Formula, Symmetry, System, Method, Integrated spin magnetization in the atom's Voronoi volume [electrons]
diamond cubic Si, "Fd-3m, no. 227", "substitutional Ta, charge -1, spin 1, about Td symmetry, nucleus: Si with 4 Si at 2.34 to 2.36 Å, 3.89 Å from the atom with the most spin, mean of 12 alike", r2SCAN on HSE06 geometries, 0.020